Crystal	System	Functional	Remark	Result
w-AlN:B with B at 25% of cation sites	stress-free, one quasi-random Al36B12N48 cell	DFT (PBEsol)	the same calculation in r2SCAN+rVV10 missed its lab check	piezoelectric coupling coefficient k_t^2 3.1 %
gas-phase ion-pair formation e⁻ + GeMe2Br2 → GeMe2Br⁺ + Br⁻ + e⁻	-	r²SCAN-D4//ωB97X-D3(BJ)	not checked against measurements	thermochemical onset at 0 K 7.21 eV
gas-phase reaction Mg(acac)2(PMe3) → Mg(acac)2 + PMe3	acac: acetylacetonato	a collision-limit estimate on ωB97M-V//PBE0-D3(BJ)	not checked against measurements; at the collision or kT/h limit	upper bound on log10(k∞/s⁻¹) at 200 °C 13.0
amorphous In-Ga-Zn oxide (In:Ga:Zn = 5:1:3)	In atom (neighbours O at 2.09, 2.10, 2.15, 2.15 and 2.27 Å; nearest metal Zn at 3.09 Å; 5.23 Å from the defect) at an O vacancy (charge +1; the missing O was bonded to 3 In and 1 Zn; nearest metals Zn at 1.8 Å, In at 2.2 Å, In at 2.3 Å, In at 2.5 Å and In at 3.6 Å)	HSE06 on r²SCAN geometries	not checked against measurements; a learned potential made the glass; it may ionize in a larger cell; this method's Ga and In couplings were 30 to 70% too small in two measured radicals; the isotropic part lacks core polarization; this form is never the stable one in HSE06	A_iso(¹¹⁵In) 75.6 MHz; ¹¹⁵In HFCC (smallest-magnitude principal component) 74.3 MHz; intermediate-magnitude principal value of the ¹¹⁵In hyperfine tensor 74.6 MHz; largest-magnitude eigenvalue of the In-115 hyperfine matrix 77.9 MHz
gas-phase reaction SiH3(SiCl3) → SiH3 + SiCl3	-	a collision-limit estimate on r²SCAN-D4//PBE0-D3(BJ)	not checked against measurements	upper bound on log10(k∞/s⁻¹) at 200 °C -14.2; upper bound on log10(k∞/s⁻¹) at 300 °C -8.5; upper bound on log10(k∞/s⁻¹) at 400 °C -4.5
gas-phase reaction SiF3(SH) → SiF3 + SH	-	a collision-limit estimate on PBE0-D3(BJ)	not checked against measurements	upper bound on log10(k∞/s⁻¹) at 200 °C -26.0; upper bound on log10(k∞/s⁻¹) at 300 °C -18.4; upper bound on log10(k∞/s⁻¹) at 400 °C -13.1
In-Ta co-doped m-ZrO₂ (P21/c), 6.25 cat% In and 6.25 cat% Ta	stress-free, one quasi-random Zr28In2Ta2O64 cell	DFT (PBEsol)	not checked against measurements	mean high-frequency relative permittivity 5.33
gas-phase unimolecular decomposition of the GaOI cation to GaI + O⁺	-	ωB97M-V//ωB97X-D3(BJ)	not checked against measurements	ΔE of dissociation at 0 K 7.32 eV